r²SCAN+rVV10//rev-vdW-DF2 predicts that AlI3 adsorbed on Al-terminated D023-ZrAl3(110) (remark: the same calculation in rev-vdW-DF2 missed its lab check on binding energies; some starts fell apart, so it may be short-lived) has a harmonic free energy of adsorption at 10 Pa (200 °C) of -1.26 eV, a harmonic free energy of adsorption at 10 Pa (300 °C) of -1.00 eV and a harmonic free energy of adsorption at 10 Pa (400 °C) of -0.74 eV.